DFT results

compound  symmetry  method  result
C26H22N4O10Zn2  P-1  r2SCAN+rVV10 shifted to the HSE06 gap  refractive index at 589 nm for light polarized at 39° to b 1.61; index of refraction at 589 nm for light polarized 32° from the c-axis 1.85; real part of the refractive index at 589 nm with the electric field 56° off the a axis 1.91
CsBaCrO4  P21/m  r2SCAN+U  cesium 5p occupation number per atom 5.9; centroid of the occupied Cs 5p PDOS (E<sub>VBM</sub> = 0) -8.94 eV; barium 5p occupation number per atom 5.9; centroid of the occupied Ba 5p PDOS (E<sub>VBM</sub> = 0) -12.51 eV; chromium 3d occupation number per atom 3.9; centroid of the occupied Cr 3d PDOS (E<sub>VBM</sub> = 0) -4.97 eV
Th5AsS4  Immm  r²SCAN  average Bader volume per Th atom 23.2 Å³; average Bader volume per As atom 28.4 Å³; average Bader volume per S atom 24.4 Å³
PdCrTe<sub>6</sub>  P-1  r2SCAN+rVV10  unscreened plasma frequency 1.98 eV; RMS Fermi velocity 3.27 ×10⁵ m/s; figure of merit ρ<sub>0λ</sub> 44.1 ×10⁻¹⁶ Ω m²; lowest Drude plasma frequency 1.67 eV; Drude plasma energy (maximum over directions) 2.31 eV; figure of merit ρλ along the optimal transport axis 33.0 ×10⁻¹⁶ Ω m²